[LDA] MgTiGa2 (P4/mmm): lowest zone-center optical phonon frequency (negative if imaginary) = 149.3 cm^-1
[r²SCAN] Ba2Ag5LaSe5S (Cm), +0.5% biaxial strain in the (010) plane: lowest zone-center optical phonon frequency (negative if imaginary) = 32.13 cm^-1, orientationally averaged electronic relative permittivity εr,∞ = 6.939, n_avg (long-wavelength limit, mean over directions) = 2.634
[HSE06] ordered Ti3In0.5Ga0.5 (P-6m2): lowest zone-center optical phonon frequency (negative if imaginary) = 115.8 cm^-1
[r²SCAN] NaYIn2I6 (R3): lowest zone-center optical phonon frequency (negative if imaginary) = 31.83 cm^-1, orientationally averaged electronic relative permittivity εr,∞ = 4.320, n_avg (long-wavelength limit, mean over directions) = 2.079, ne − no = -0.052
[HSE06] WNi4Al3 (I4/mmm): lowest zone-center optical phonon frequency (negative if imaginary) = 78.98 cm^-1
[CHGNet 0.3.0 (machine-learned potential)] BaCu3O4 (Cmmm), +1.5% [001] uniaxial strain: lowest zone-center optical phonon frequency (negative if imaginary) = 44.98 cm^-1
[BEEF-vdW] L21 NbCo2Al: lowest zone-center optical phonon frequency (negative if imaginary) = 212.6 cm^-1
[r²SCAN] NbCo3Al2 (P4/mmm), at 5 GPa: lowest zone-center optical phonon frequency (negative if imaginary) = 143.9 cm^-1
[r²SCAN] Cu4SSeTe2 (P3m1): lowest zone-center optical phonon frequency (negative if imaginary) = 34.48 cm^-1
[MACE-MPA-0 (machine-learned potential)] Nb3TiC4 (Cmmm): lowest zone-center optical phonon frequency (negative if imaginary) = 140.6 cm^-1
[PBEsol] ZrSnO4 (P2_1/c): lowest zone-center optical phonon frequency (negative if imaginary) = 88.46 cm^-1
[PBEsol] MgAl2SnO6 (R3), biaxially strained by +1% in the (0001) plane: lowest zone-center optical phonon frequency (negative if imaginary) = 212.5 cm^-1, orientationally averaged electronic relative permittivity εr,∞ = 3.756, n_avg (long-wavelength limit, mean over directions) = 1.938, ne − no = -0.051
[PET-MAD-S 1.6 (machine-learned potential)] Rb2Cu2HfS4 (C222), +3% uniaxial strain along [001], other dimensions held: lowest zone-center optical phonon frequency (negative if imaginary) = 47.46 cm^-1
[HSE06] Ti3In (I4/mmm): lowest zone-center optical phonon frequency (negative if imaginary) = 48.61 cm^-1
[PBEsol] SrAg4In (F-43m): lowest zone-center optical phonon frequency (negative if imaginary) = 50.31 cm^-1, electron-phonon mass enhancement parameter λ = 0.418, electronic mean free path ℓ at room temperature = 7.569 nm
[HSE06] Pt5Au (P4/mmm), biaxially strained by +1.2% in the (001) plane: lowest zone-center optical phonon frequency (negative if imaginary) = 36.71 cm^-1